DFT results

Task: estimate the transition-state theory on ωB97M-V//r2SCAN+rVV10 result for the reaction O-H* + O-ZrCl3* → (O)2ZrCl2* + HCl (later ligand exchange; following O-H* + ZrCl4 → O-ZrCl3* + HCl; the grafted Zr is bonded to one O and one OH of the surface) on α-cristobalite SiO2(101) with single silanols (one OH per surface Si) at 4.9 per nm² (A = 1.63 nm² per surface cell) (remark: r2SCAN+rVV10 missed its lab check on barriers).
Answer: log10 of the rate constant of crossing the barrier in s⁻¹ (100 °C) 4.1, log10 of the rate constant of crossing the barrier in s⁻¹ (200 °C) 5.9, log10 of the rate constant of crossing the barrier in s⁻¹ (300 °C) 7.2 and log10 of the rate constant of crossing the barrier in s⁻¹ (400 °C) 8.1

Q: What does transition-state theory on rev-vdW-DF2//r2SCAN+rVV10 give for the reaction N-H* + AlH3(NMe3) → N-AlH2(NMe3)* + H2 (first ligand exchange) on β-Si3N4(0001) surface with 6.0 NH2/nm² and 6.0 NH/nm² (in-plane supercell area of 1.50 nm²) (remark: r2SCAN+rVV10 missed its lab check on barriers)?
A: The log10 of the rate constant of crossing the barrier in s⁻¹ (from the adsorbed state, 100 °C) is -0.1, the log10 of the rate constant of crossing the barrier in s⁻¹ (from the adsorbed state, 200 °C) is 2.6, the log10 of the rate constant of crossing the barrier in s⁻¹ (from the adsorbed state, 300 °C) is 4.4 and the log10 of the rate constant of crossing the barrier in s⁻¹ (from the adsorbed state, 400 °C) is 5.7.